DFT results

Q: What does PBEsol give for Nb2Pd(100) surface (I4/mcm) (9.5 Å slab)?
A: The DOS near EF (about ±0.2 eV) is 1.156 states/eV per atom.

Q: What does PBEsol give for a neutral Mg-on-As antisite (6-fold site) in MgRu6As4 (P-6m2) (33-atom cell)?
A: The DOS near EF (about ±0.4 eV) is 0.784 states/eV per atom.